anti-CdI2-type Ti2O, (0001)-oriented surface, slab: large; r2SCAN; E_ads of CO (r2SCAN): -1.868 eV